Simulation summary

BaSrCu3O5 (Amm2), -3% biaxial strain in the (001) plane, other dimensions held; r²SCAN+rVV10; density of states within about 0.2 eV of the Fermi energy 0.305 states/eV per atom; strain energy 20.51 meV per atom; average in-plane stress (tensile positive) -8.540 GPa
O1 Y3 (No. 182); DFT (PBEsol); phonon-induced electrical resistivity parallel to the basal plane at 300 K 126.9 uOhm cm; c-axis resistivity due to electron-phonon scattering at 300 K 43.69 uOhm cm; total EPC strength λ 0.638; average distance an electron travels between collisions at 300 K 1.921 nm
CrMoRu (Imma); MACE-MPA-0 (machine-learned potential); polycrystalline transverse sound velocity 3.119 km s⁻¹; Debye temperature from elastic constants 435.6 K
Cu1 In1 Ru1 (No. 129); PET-MAD-S 1.6 (machine-learned potential); lowest optical phonon frequency at Γ (imaginary shown as negative) 69.00 1/cm
Cd2 Hg2 S5 Zn1 (No. 160), (0001) biaxial strain, ε = +0.75%; HSE06 hybrid DFT; calculated bandgap energy 1.16 eV
Ca3SeSiC2 (Cmmm); HISS; atomic volume 25.2 Å^3/atom
Au3 Pb1 Sn2 (No. 155); PET-OMat-S (machine-learned potential); formation energy -0.17 eV per atom
In2 S5 Sn1 (No. 1); optPBE-vdW; calculated bandgap energy 1.26 eV
S2 Te1 Zn3 (No. 186); PET-OMAD-S (machine-learned potential); bulk elastic modulus 63 GPa
Li3 Pt1 (No. 47); TPSS; density of states within about 0.2 eV of the Fermi energy 0.321 states/eV per atom; Fermi-surface average of v_F 6.627 10⁵ m/s
NiPTe (P3m1); r²SCAN+rVV10; calculated bandgap energy 0.00 eV
Al1 As2 In3 P2 (No. 156), [1-100] axis strained by -4.5%, remaining dimensions unchanged; RS-DDH+SOC; calculated direct band gap 0.943 eV
Ba1 Co2 Si2 (No. 139); HSE06 hybrid DFT; atomic volume 18.4 Å^3/atom
S1 Te5 Zr3 (No. 156); vdW-DF3-opt2; density of states within about 0.2 eV of the Fermi energy 0.296 states/eV per atom
C2 Cl1 N1 O1 (No. 2); PET-OMAD-S+D3(BJ) (machine-learned potential); lowest optical phonon frequency at Γ (imaginary shown as negative) 57.96 1/cm
Cu1 Mg2 Sn1 (No. 123), constrained to the Mg2AuSn lattice; DFT (PBEsol); density of states within about 0.2 eV of the Fermi energy 0.360 states/eV per atom; intraband plasma frequency ω_p (isotropic average) 8.434 eV; in-plane Drude plasma frequency 8.666 eV; unscreened plasma frequency along c 7.948 eV; ρ_0λ averaged over transport directions 8.875 10⁻¹⁶ Ω m²; (ρλ)_ab 8.570 10⁻¹⁶ Ω m²
In1 Ir1 Mg1 Zr1 (No. 216), (001) biaxial strain, ε = +1.5%; optB88-vdW; atomic volume 18.4 Å^3/atom
C1 Y2 Zn1 (No. 194); BEEF-vdW; atomic volume 21.3 Å^3/atom
FeB-type hafnium monosilicide; DFT-LDA (remark: doubtful: it includes the strain energy of another functional's geometry); formation energy -0.90 eV per atom [lab value: formation enthalpy = -142 kJ/mol (298 K)]
ordered Ge0.8Sn0.2 (No. 12); r2SCAN meta-GGA; average of the 4 shortest interatomic distances from the Sn site 2.629 Å
WNi2 (P6/mmm); r2SCAN meta-GGA; Debye temperature from elastic constants 399.0 K
Cd2 O8 Sn3 (No. 12), under 1.5 GPa; r²SCAN+D3(BJ); calculated direct band gap 1.940 eV
ordered GaSb0.75P0.25 (No. 215), -4.5% uniaxial strain parallel to [111]; DFT (PBEsol) (remark: without LO-TO splitting); highest Γ-point phonon frequency 332 1/cm
CsAg2Bi (Pmmn), on the lattice of CsNa2Bi; r2SCAN meta-GGA; average nearest-neighbor distance 3.073 Å; average of the 6 shortest interatomic distances from the Ag site 3.032 Å
Cu1 Li1 Sb2 Sr2 (No. 187); DFT (PBEsol) (remark: doubtful); static dielectric constant ε_0 22.6
ilmenite CdSnO3 (R-3); MACE-MPA-0 (machine-learned potential); atomic volume 13.5 Å^3/atom
Mg4STe3 (Cm); optB88-vdW; formation energy -1.13 eV per atom
Ba2 O6 Sb1 (No. 225); r2SCAN meta-GGA; atomic volume 16.3 Å^3/atom
Ga1 Mg1 Sc2 (No. 123); HSE06 hybrid DFT; atomic volume 20.5 Å^3/atom
Cd1 Na2 S4 Sn1 (No. 82), strained +3.38% in shear between [110] and [001]; r2SCAN meta-GGA; average nearest-neighbor distance 2.512 Å; shortest Na–neighbor distance in the first coordination shell 2.724 Å; largest Na–ligand distance in the first coordination shell 2.838 Å
PdHgF6 (R-3); r²SCAN+rVV10; conduction-band effective mass 3.03 m_0
LiYS2 (R-3m); PET-OMAD-S (machine-learned potential); atomic volume 19.6 Å^3/atom